| formula | space group | case | functional | remark | N(E) within ~0.4 eV of E_F [states/eV per atom] | net spin magnetisation per cell [Bohr magnetons] |
|---|---|---|---|---|---|---|
| CrV2S4 (chromium vanadium sulfide) | #2 | phosphorus substitutional on sulfur (P(S)) (5-fold site), on 1 of 16 sublattice sites | r²SCAN | doubtful: the cells may be in different spin or electronic states, so their differences needn't come from the stated change | 0.322 | 0.698 |